DFT results

HISS predicts that a regular Si-Si bond with added S near the interface of nitrided SiO2 on Si(001) (1.2 Å into the Si from interface 1) (remark: one site in one model; shallow levels aren't counted) has a Fermi-level-independent charge state within the band gap of Si of 0.00 e.